Calculated properties

Formula & Space group & Functional & Volume [Å³/atom] \\
\hline
Cr2RuSb6 & P21/c & r2SCAN+rVV10 & 22 \\